* gas-phase reaction Co(CO)3(NO) → Co(CO)2(NO) + CO: PBE0-D3(BJ) (remark: the same calculation in ωB97M-V missed its lab check) reaction enthalpy at 298 K 143.3 kJ/mol, entropy change of the reaction at 298 K and 1 bar 167 J/(mol K)
* the gas-phase protolysis MoH2Cp2 + CH3OH → MoH2(CH3O)Cp + CpH: PW6B95-D3(BJ)//ωB97X-D3(BJ) (remark: the same calculation in ωB97M-V missed its lab check on transition metals' reaction enthalpies) enthalpy of reaction at 298 K 149.5 kJ/mol
* gas-phase ligand exchange SiH2Cl2 + Al(N(CH3)2)3 → SiHCl2N(CH3)2 + AlH(N(CH3)2)2: ωB97M-V//ωB97X-D3(BJ) (remark: not checked against measurements) enthalpy of reaction at 298 K -2.0 kJ/mol, Gibbs free energy of reaction at 100 °C and 1 bar -12.3 kJ/mol, Gibbs free energy of reaction at 200 °C and 1 bar -15.0 kJ/mol, Gibbs free energy of reaction at 300 °C and 1 bar -17.7 kJ/mol, Gibbs free energy of reaction at 400 °C and 1 bar -20.4 kJ/mol
* gas-phase reaction Al(hfac)(CH3)2 → Al(CH3)2 + hfac, hfac: hexafluoroacetylacetonate: rev-vdW-DF2//PBE0-D3(BJ) (remark: not checked against measurements) reaction enthalpy at 298 K 561.0 kJ/mol
* vapor-phase conversion of TiI4 and AlH(CH3)2 into TiHI3 and Al(CH3)2I by exchange of ligands: ωB97M-V//ωB97X-D3(BJ) (remark: not checked against measurements) enthalpy of reaction at 298 K -4.4 kJ/mol, Gibbs free energy of reaction at 100 °C and 1 bar -14.5 kJ/mol, Gibbs free energy of reaction at 200 °C and 1 bar -17.8 kJ/mol, Gibbs free energy of reaction at 300 °C and 1 bar -21.2 kJ/mol, Gibbs free energy of reaction at 400 °C and 1 bar -24.8 kJ/mol
* the gas-phase reaction Ru(cyclo[CHCHCHCHN])(EtCp) + Si(OH)(NH2)3 → Ru(OSi(NH2)3)(EtCp) + cyclo[CHCHCHCHNH], second reactant: a molecular model of a silanol on nitride; surface modeled: silicon nitride: ωB97M-V//ωB97X-D3(BJ) (remark: not checked against measurements; the new group bends back onto the metal, which a surface may not allow) enthalpy of reaction at 298 K 102.1 kJ/mol, Gibbs free energy of reaction at 100 °C and 1 bar 104.2 kJ/mol, Gibbs free energy of reaction at 200 °C and 1 bar 105.6 kJ/mol, Gibbs free energy of reaction at 300 °C and 1 bar 107.1 kJ/mol, Gibbs free energy of reaction at 400 °C and 1 bar 108.9 kJ/mol
* the gas-phase protolysis ScCl3 + (CH3)2NNH2 → Sc(CH3N(CH3)NH)Cl2 + HCl: PW6B95-D3(BJ)//ωB97X-D3(BJ) (remark: the same calculation in ωB97M-V missed its lab check on transition metals' reaction enthalpies) enthalpy of reaction at 298 K 13.0 kJ/mol
* vapor-phase conversion of MoBr4 and Si2H6 into MoHBr3 and SiH3SiH2Br by exchange of ligands: ωB97M-V//ωB97X-D3(BJ) (remark: not checked against measurements) enthalpy of reaction at 298 K 24.9 kJ/mol, Gibbs free energy of reaction at 100 °C and 1 bar 11.8 kJ/mol, Gibbs free energy of reaction at 200 °C and 1 bar 7.7 kJ/mol, Gibbs free energy of reaction at 300 °C and 1 bar 3.6 kJ/mol, Gibbs free energy of reaction at 400 °C and 1 bar -0.7 kJ/mol
* gas-phase reaction NbH3Cp2 → NbH3Cp + Cp: r2SCAN-D4//PBE0-D3(BJ) (remark: not checked against measurements) reaction enthalpy at 298 K 449.1 kJ/mol
* the gas-phase insertion WOF4 + SiCl2 → WO(SiCl2F)F3: ωB97M-V//ωB97X-D3(BJ) (remark: this method missed its lab check on transition metals' reaction enthalpies) enthalpy of reaction at 298 K -139.6 kJ/mol, Gibbs free energy of reaction at 100 °C and 1 bar -81.5 kJ/mol, Gibbs free energy of reaction at 200 °C and 1 bar -65.1 kJ/mol, Gibbs free energy of reaction at 300 °C and 1 bar -48.6 kJ/mol, Gibbs free energy of reaction at 400 °C and 1 bar -32.2 kJ/mol
* gas-phase reaction Ir(CH2CHCHCH2)Cp → IrCp + CH2CHCHCH2: r2SCAN-D4//PBE0-D3(BJ) (remark: not checked against measurements) reaction enthalpy at 298 K 450.4 kJ/mol
* gas-phase reaction Y(OtBu)3 + H2O → Y(OH)(OtBu)2 + tBuOH: ωB97M-V//PBE0-D3(BJ) (remark: not checked against measurements) reaction enthalpy at 298 K 6.4 kJ/mol, Gibbs free energy change of the reaction at 298 K and 1 bar -1 kJ/mol, Gibbs free energy change of the reaction at 500 K and 1 bar -9 kJ/mol, Gibbs free energy change of the reaction at 700 K and 1 bar -17 kJ/mol
* gas-phase reaction B(OiPr)3 + HF → BF(OiPr)2 + iPrOH: CCSD(T)//PBE0-D3(BJ) (remark: not checked against measurements) reaction enthalpy at 298 K -6.8 kJ/mol
* gas-phase reaction CdH2 → Cd + H2: ωB97M(2)//PBE0-D3(BJ) (remark: not checked against measurements) reaction enthalpy at 298 K -53.6 kJ/mol
* gas-phase reaction Al(CH3CH2CH2CH2)(CH3)2 → Al(CH3) + CH3CH2CH2CH2CH3: RPBE//PBE0-D3(BJ) (remark: not checked against measurements) reaction enthalpy at 298 K 111.5 kJ/mol
* the gas-phase protolysis TiI4 + HCOOH → Ti(HCOO)I3 + HI: r2SCAN-D4//ωB97X-D3(BJ) (remark: the same calculation in ωB97M-V missed its lab check on transition metals' reaction enthalpies) enthalpy of reaction at 298 K 12.3 kJ/mol
* bimolecular gas-phase insertion step SiF2 + AlCl3 → Al(SiClF2)Cl2: r2SCAN-D4//ωB97X-D3(BJ) enthalpy of reaction at 298 K -97.5 kJ/mol
* gas-phase reaction Al(EtCp)Cl2 → Al(EtCp)Cl + Cl: r2SCAN+rVV10//PBE0-D3(BJ) (remark: not checked against measurements) reaction enthalpy at 298 K 466.5 kJ/mol
* gas-phase abstraction Rh(acac)(cod) + H → Rh(CH3C(O)CHC(CH2)O)(cod) + H2, acac: acetylacetonate, cod: 1,5-cyclooctadiene: PW6B95-D3(BJ)//ωB97X-D3(BJ) (remark: the same calculation in ωB97M-V missed its lab check on transition metals' reaction enthalpies) enthalpy of reaction at 298 K -43.7 kJ/mol
* formation of MoH(CH3O)Cl4 from MoCl4 and CH3OH by gas-phase oxidative addition: CCSD(T)//ωB97X-D3(BJ) (remark: the same calculation in ωB97M-V missed its lab check on transition metals' reaction enthalpies) enthalpy of reaction at 298 K 91.3 kJ/mol
* the gas-phase abstraction ScCl3 + SiH3 → ScCl2 + SiH3Cl: r2SCAN-D4//ωB97X-D3(BJ) (remark: the same calculation in ωB97M-V missed its lab check on transition metals' reaction enthalpies) enthalpy of reaction at 298 K 66.6 kJ/mol
* vapor-phase conversion of TaF5 and Al(CH3)2Cl into TaClF4 and Al(CH3)2F by exchange of ligands: PW6B95-D3(BJ)//ωB97X-D3(BJ) (remark: not checked against measurements) enthalpy of reaction at 298 K 4.6 kJ/mol
* gas-phase reaction SiBr(CH3)3 → C2H6 + SiBrCH3: ωB97M(2)//PBE0-D3(BJ) (remark: not checked against measurements) reaction enthalpy at 298 K 243.9 kJ/mol
* gas-phase reaction MoCpH(CO)3 + NH3 → MoCp(NH2)(CO)3 + H2: CCSD(T)//PBE0-D3(BJ) (remark: not checked against measurements) reaction enthalpy at 298 K 86.4 kJ/mol